Q: What does r2SCAN+rVV10 give for TlInSnTe4 [I-4]?
A: The formation energy per atom is -0.28 eV per atom.

Q: What does r2SCAN+rVV10 give for F2OTi [P4/mbm]?
A: The formation energy per atom is -3.48 eV per atom.

Q: What does r2SCAN+rVV10 give for Hg3S4Tl2 [Ibam]?
A: The formation energy per atom is -0.28 eV per atom.

Task: estimate the r2SCAN result for FeH3K [P63/mmc].
Answer: formation energy per atom -0.11 eV per atom

Task: estimate the r2SCAN result for AuCd [P31m].
Answer: formation energy per atom -0.21 eV per atom
Experimentally, AuCd (phase not stated) has a formation enthalpy of -9.28 kcal/mol (298.15 K).

Q: What does r2SCAN+U give for spinel Fe2NiO4 [Fd-3m]?
A: The formation energy per atom is -1.47 eV per atom.
Experiment gives Fe2NiO4 (Fd-3m) a formation enthalpy of -1081.1 kJ/mol.

Q: What does r2SCAN+rVV10 give for CsLiP2Si [I-4m2]?
A: The formation energy per atom is -0.55 eV per atom.

Q: What does r2SCAN give for Al2LaTh [Pmmn]?
A: The formation energy per atom is -0.38 eV per atom.

Q: What does r2SCAN+rVV10 give for Ba2P2S6 [P21/c]?
A: The formation energy per atom is -1.40 eV per atom.

Q: What does r2SCAN+rVV10 give for CaCu2Ge2 [I4/mmm]?
A: The formation energy per atom is -0.42 eV per atom.

Q: What does r2SCANh give for Hf2O6Sn [Pbcn]?
A: The formation energy per atom is -3.15 eV per atom.

Q: What does r2SCAN+U give for MgNiO6Ti2 [R-3]?
A: The formation energy per atom is -2.87 eV per atom.

Q: What does r2SCAN give for CsHfO3Tl [C2/m]?
A: The formation energy per atom is -2.44 eV per atom.

Q: What does r2SCAN+rVV10 give for LiClO4 [I-42m]?
A: The formation energy per atom is -0.68 eV per atom.
When LiClO4 (Pnma) is measured, the formation enthalpy is -380.7 kJ/mol (298 K).

Task: estimate the r2SCAN+rVV10 result for As2BaGeMg4 [P63/mmc].
Answer: formation energy per atom -0.84 eV per atom

Q: What does HSE06 give for NaP2N3F2 [Cm]?
A: The formation energy per atom is -1.40 eV per atom.

Task: estimate the PBE result for BaSe2 [C2/c].
Answer: formation energy per atom -1.42 eV per atom

Q: What does PBE give for AuF8Sn [Cm]?
A: The formation energy per atom is -1.62 eV per atom.

Task: estimate the r2SCAN result for RuSi3Th2 [Fmmm].
Answer: formation energy per atom -0.86 eV per atom

Q: What does r2SCAN give for N2Zr [I4/mcm]?
A: The formation energy per atom is -0.95 eV per atom.

Q: What does r2SCAN give for Mg2NiRh [Fm-3m]?
A: The formation energy per atom is -0.32 eV per atom.

Task: estimate the r2SCAN+U+rVV10 result for F2Fe [C2/m].
Answer: formation energy per atom -2.50 eV per atom
Experiment gives F2Fe (P42/mnm) a formation enthalpy of -711.6 kJ/mol (298 K).

Task: estimate the r2SCAN result for LaNbO6SrV [Pc].
Answer: formation energy per atom -3.21 eV per atom

Task: estimate the r2SCAN result for Cs2S2 [Immm].
Answer: formation energy per atom -1.13 eV per atom

Q: What does r2SCAN give for AlH6MgMn [F-43m]?
A: The formation energy per atom is -0.16 eV per atom.

Task: estimate the r2SCAN+rVV10 result for Cs2TlAsCl6 [Fm-3m].
Answer: formation energy per atom -1.57 eV per atom

Task: estimate the r2SCAN result for GdRu4Sn6 [I-42m].
Answer: formation energy per atom -0.33 eV per atom

Task: estimate the HSEsol result for BeNaP [P63/mmc].
Answer: formation energy per atom -0.53 eV per atom

Q: What does optB86b-vdW give for alpha-SeSn?
A: The formation energy per atom is -0.47 eV per atom.
Experiment gives SeSn (Pnma) a formation enthalpy of -88.7 kJ/mol (298.15 K).

Task: estimate the HSE06 result for BaCuFSe [P4/nmm].
Answer: formation energy per atom -2.23 eV per atom

Task: estimate the r2SCAN+rVV10 result for CCl8Zr [P-1] (spin-paired calculation).
Answer: formation energy per atom -1.20 eV per atom

Task: estimate the PBE result for B8Ir3Ta7Y2 [Pmmm].
Answer: formation energy per atom -0.76 eV per atom